{"formula": "BaSr2TiO5", "sg": "Immm", "xc": "r2SCAN", "vibrational Helmholtz energy A_vib at 50 K [meV atom⁻¹]": 51, "vibrational Helmholtz energy A_vib at 100 K [meV atom⁻¹]": 49, "vibrational Helmholtz energy A_vib at 200 K [meV atom⁻¹]": 36, "vibrational Helmholtz energy A_vib at 298 K [meV atom⁻¹]": 15, "vibrational Helmholtz energy A_vib at 600 K [meV atom⁻¹]": -89, "vibrational Helmholtz energy A_vib at 1000 K [meV atom⁻¹]": -285}
{"formula": "CsMgPO4", "sg": "P2_1/c, #14", "xc": "r2SCAN", "vibrational Helmholtz energy A_vib at 50 K [meV atom⁻¹]": 79, "vibrational Helmholtz energy A_vib at 100 K [meV atom⁻¹]": 76, "vibrational Helmholtz energy A_vib at 200 K [meV atom⁻¹]": 62, "vibrational Helmholtz energy A_vib at 298 K [meV atom⁻¹]": 41, "vibrational Helmholtz energy A_vib at 600 K [meV atom⁻¹]": -56, "vibrational Helmholtz energy A_vib at 1000 K [meV atom⁻¹]": -237}
{"formula": "TmVO4", "sg": "I41/amd", "xc": "r2SCAN", "vibrational Helmholtz energy A_vib at 50 K [meV atom⁻¹]": 72, "vibrational Helmholtz energy A_vib at 100 K [meV atom⁻¹]": 70, "vibrational Helmholtz energy A_vib at 200 K [meV atom⁻¹]": 61, "vibrational Helmholtz energy A_vib at 298 K [meV atom⁻¹]": 44, "vibrational Helmholtz energy A_vib at 600 K [meV atom⁻¹]": -44, "vibrational Helmholtz energy A_vib at 1000 K [meV atom⁻¹]": -213}
{"formula": "MnAl2Te4", "sg": "I-42m, #121", "xc": "r²SCAN+rVV10", "vibrational Helmholtz energy A_vib at 50 K [meV atom⁻¹]": 28, "vibrational Helmholtz energy A_vib at 100 K [meV atom⁻¹]": 22, "vibrational Helmholtz energy A_vib at 200 K [meV atom⁻¹]": -1, "vibrational Helmholtz energy A_vib at 298 K [meV atom⁻¹]": -36, "vibrational Helmholtz energy A_vib at 600 K [meV atom⁻¹]": -185, "vibrational Helmholtz energy A_vib at 1000 K [meV atom⁻¹]": -441}
{"formula": "Ba3CrZr2O9", "sg": "C2/m, #12", "xc": "r²SCAN+U", "vibrational Helmholtz energy A_vib at 50 K [meV atom⁻¹]": 55, "vibrational Helmholtz energy A_vib at 100 K [meV atom⁻¹]": 53, "vibrational Helmholtz energy A_vib at 200 K [meV atom⁻¹]": 42, "vibrational Helmholtz energy A_vib at 298 K [meV atom⁻¹]": 23, "vibrational Helmholtz energy A_vib at 600 K [meV atom⁻¹]": -76, "vibrational Helmholtz energy A_vib at 1000 K [meV atom⁻¹]": -263}
{"formula": "Ba2HfO2S2", "sg": "I4/mmm, #139", "xc": "r2SCAN", "vibrational Helmholtz energy A_vib at 50 K [meV atom⁻¹]": 39, "vibrational Helmholtz energy A_vib at 100 K [meV atom⁻¹]": 35, "vibrational Helmholtz energy A_vib at 200 K [meV atom⁻¹]": 18, "vibrational Helmholtz energy A_vib at 298 K [meV atom⁻¹]": -8, "vibrational Helmholtz energy A_vib at 600 K [meV atom⁻¹]": -132, "vibrational Helmholtz energy A_vib at 1000 K [meV atom⁻¹]": -354}
{"formula": "CoSnF6", "sg": "R-3, #148", "xc": "r²SCAN+U", "vibrational Helmholtz energy A_vib at 50 K [meV atom⁻¹]": 53, "vibrational Helmholtz energy A_vib at 100 K [meV atom⁻¹]": 50, "vibrational Helmholtz energy A_vib at 200 K [meV atom⁻¹]": 38, "vibrational Helmholtz energy A_vib at 298 K [meV atom⁻¹]": 17, "vibrational Helmholtz energy A_vib at 600 K [meV atom⁻¹]": -86, "vibrational Helmholtz energy A_vib at 1000 K [meV atom⁻¹]": -280}
{"formula": "As2S5", "sg": "C2/c, #15", "xc": "r²SCAN+rVV10", "vibrational Helmholtz energy A_vib at 50 K [meV atom⁻¹]": 38, "vibrational Helmholtz energy A_vib at 100 K [meV atom⁻¹]": 33, "vibrational Helmholtz energy A_vib at 200 K [meV atom⁻¹]": 13, "vibrational Helmholtz energy A_vib at 298 K [meV atom⁻¹]": -16, "vibrational Helmholtz energy A_vib at 600 K [meV atom⁻¹]": -148, "vibrational Helmholtz energy A_vib at 1000 K [meV atom⁻¹]": -381}
{"formula": "In2Te5(I)", "sg": "Cc", "xc": "r²SCAN+rVV10", "vibrational Helmholtz energy A_vib at 50 K [meV atom⁻¹]": 16, "vibrational Helmholtz energy A_vib at 100 K [meV atom⁻¹]": 7, "vibrational Helmholtz energy A_vib at 200 K [meV atom⁻¹]": -25, "vibrational Helmholtz energy A_vib at 298 K [meV atom⁻¹]": -70, "vibrational Helmholtz energy A_vib at 600 K [meV atom⁻¹]": -250, "vibrational Helmholtz energy A_vib at 1000 K [meV atom⁻¹]": -549}
{"formula": "NaB(OH)4", "sg": "P2_1/c, #14", "xc": "r²SCAN+rVV10", "vibrational Helmholtz energy A_vib at 50 K [meV atom⁻¹]": 184, "vibrational Helmholtz energy A_vib at 100 K [meV atom⁻¹]": 183, "vibrational Helmholtz energy A_vib at 200 K [meV atom⁻¹]": 177, "vibrational Helmholtz energy A_vib at 298 K [meV atom⁻¹]": 167, "vibrational Helmholtz energy A_vib at 600 K [meV atom⁻¹]": 114, "vibrational Helmholtz energy A_vib at 1000 K [meV atom⁻¹]": 0.0}
{"formula": "Zn4MnSe5", "sg": "Cm, #8", "xc": "r2SCAN", "vibrational Helmholtz energy A_vib at 50 K [meV atom⁻¹]": 28, "vibrational Helmholtz energy A_vib at 100 K [meV atom⁻¹]": 23, "vibrational Helmholtz energy A_vib at 200 K [meV atom⁻¹]": 1, "vibrational Helmholtz energy A_vib at 298 K [meV atom⁻¹]": -32, "vibrational Helmholtz energy A_vib at 600 K [meV atom⁻¹]": -176, "vibrational Helmholtz energy A_vib at 1000 K [meV atom⁻¹]": -426}
{"formula": "CaMgSnO4", "sg": "Imma", "xc": "r2SCAN", "vibrational Helmholtz energy A_vib at 50 K [meV atom⁻¹]": 66, "vibrational Helmholtz energy A_vib at 100 K [meV atom⁻¹]": 64, "vibrational Helmholtz energy A_vib at 200 K [meV atom⁻¹]": 57, "vibrational Helmholtz energy A_vib at 298 K [meV atom⁻¹]": 42, "vibrational Helmholtz energy A_vib at 600 K [meV atom⁻¹]": -41, "vibrational Helmholtz energy A_vib at 1000 K [meV atom⁻¹]": -206}
{"formula": "CuNbTe2", "sg": "P2_1/m, #11", "xc": "r2SCAN", "vibrational Helmholtz energy A_vib at 50 K [meV atom⁻¹]": 25, "vibrational Helmholtz energy A_vib at 100 K [meV atom⁻¹]": 21, "vibrational Helmholtz energy A_vib at 200 K [meV atom⁻¹]": -1, "vibrational Helmholtz energy A_vib at 298 K [meV atom⁻¹]": -35, "vibrational Helmholtz energy A_vib at 600 K [meV atom⁻¹]": -181, "vibrational Helmholtz energy A_vib at 1000 K [meV atom⁻¹]": -435}
{"formula": "YIrSn", "sg": "Pnma, #62", "xc": "r2SCAN", "vibrational Helmholtz energy A_vib at 50 K [meV atom⁻¹]": 22, "vibrational Helmholtz energy A_vib at 100 K [meV atom⁻¹]": 17, "vibrational Helmholtz energy A_vib at 200 K [meV atom⁻¹]": -8, "vibrational Helmholtz energy A_vib at 298 K [meV atom⁻¹]": -44, "vibrational Helmholtz energy A_vib at 600 K [meV atom⁻¹]": -199, "vibrational Helmholtz energy A_vib at 1000 K [meV atom⁻¹]": -464}
{"formula": "Mg6ZnCoO8", "sg": "P4/mmm", "xc": "r²SCAN+U", "vibrational Helmholtz energy A_vib at 50 K [meV atom⁻¹]": 69, "vibrational Helmholtz energy A_vib at 100 K [meV atom⁻¹]": 68, "vibrational Helmholtz energy A_vib at 200 K [meV atom⁻¹]": 63, "vibrational Helmholtz energy A_vib at 298 K [meV atom⁻¹]": 50, "vibrational Helmholtz energy A_vib at 600 K [meV atom⁻¹]": -24, "vibrational Helmholtz energy A_vib at 1000 K [meV atom⁻¹]": -178}
{"formula": "Y3Fe2Al3O12", "sg": "Ia-3d, #230", "xc": "r²SCAN+U", "vibrational Helmholtz energy A_vib at 50 K [meV atom⁻¹]": 75, "vibrational Helmholtz energy A_vib at 100 K [meV atom⁻¹]": 74, "vibrational Helmholtz energy A_vib at 200 K [meV atom⁻¹]": 67, "vibrational Helmholtz energy A_vib at 298 K [meV atom⁻¹]": 54, "vibrational Helmholtz energy A_vib at 600 K [meV atom⁻¹]": -21, "vibrational Helmholtz energy A_vib at 1000 K [meV atom⁻¹]": -174}